Formula; Functional; Base-10 logarithm of the forward reaction rate constant in s⁻¹ at 200 °C; Base-10 logarithm of the forward reaction rate constant in s⁻¹ at 300 °C; Base-10 logarithm of the forward reaction rate constant in s⁻¹ at 400 °C; log10 of the reverse rate constant in s⁻¹ at 300 °C
cyclo[C(C)CHCHCHCH](ads) → CHCHCHCHCC(ads) on Mo(110); harmonic transition-state theory on RPBE//rev-vdW-DF2; 8.9; 9.6; 10.1; 4.4